r²SCAN run on ScHf2Ru9 (R-3m), on the lattice of ScHf2Fe9 finished: average nearest-neighbor distance = 2.512 Å, avg. 1NN shell distance (Ru site) = 2.469 Å
HSE06 run on AlFeCuTi (F-43m, #216) (remark: without LO-TO splitting) finished: ω_max(Γ) = 319 1/cm
r²SCAN run on Co5Al4 (I4/mmm, #139) finished: average DOS within approximately ±0.2 eV of the Fermi level = 0.463 states/eV per atom, DOS spin polarization near EF = -40.38 %, maximum local spin moment = 1.668 μ_B
LDA run on ordered Sn0.5Si1.5O3 (R3, #146) finished: direction-averaged hole mass mh (harmonic mean) = 0.481 mₑ
r²SCAN+D3(BJ) run on AlGaSe3 (Cmc2_1, #36), uniaxial strain ∥ [001]: -1% finished: direction-averaged hole mass mh (harmonic mean) = 0.682 mₑ, strain-induced change in total energy = 0.986 meV/atom, uniaxial normal stress (compression negative) = -1.306 GPa
r²SCAN run on In3Sc4N7 (I4/mmm, #139), biaxial ε∥ = +1%, (001) plane finished: electron effective mass = 0.36 mₑ
r²SCAN run on BaMgIn3 (I-4m2), at 3 GPa finished: atomic volume = 27.6 Å^3/atom
r²SCAN0 run on TiPbGeO5 (C2/c, #15), P = 16 GPa finished: computed band-gap energy = 3.73 eV
r²SCAN run on Pb2Fe2Ca2C (C2/m, #12), ε_biax = -4.5% in the (001) plane, all other strains zero finished: average nearest-neighbor distance = 2.222 Å, shortest center-to-vertex distance in the C coordination polyhedron = 1.737 Å, longest C–neighbour distance in the first coordination sphere = 1.737 Å
LDA run on ordered SnS1.5Se0.5, 2D slab finished: electron affinity (EA) = 5.53 eV
GGA-PBEsol run on MnCoY (Pmma, #51) finished: bulk modulus B = 129 GPa
HSE06 run on AlIn3ScN5 (R3m, #160) finished: computed band-gap energy = 1.48 eV